First-principles data

Within RPBE on rescaled r²SCAN geometries (VASP), Pd substituting for Al at the (111) coherent twin boundary in scandium trialuminide in Pm-3m (reflection twin, referenced to its site in the bulk) (remark: not checked against measurements) is found to have a site energy (0.0 Å from the fault's middle, beside 8 Al and 4 Sc) of -0.113 eV and a site energy (2.3 Å from the fault's middle, beside 8 Al and 4 Sc) of 0.083 eV. Within r²SCAN (VASP), Na in an interstitial site at the intrinsic (111) stacking fault in carbon in Fd-3m (q = +1, with respect to the lowest-energy site in the bulk) (remark: not checked against measurements) is found to have a site energy (1.0 Å from the fault's middle, beside 6 C) of -3.147 eV, a site energy (2.9 Å from the fault's middle, beside 4 C) of -0.037 eV, a site energy (3.4 Å from the fault's middle, beside 10 C) of -0.035 eV and a site energy (4.9 Å from the fault's middle, beside 4 C) of -0.001 eV.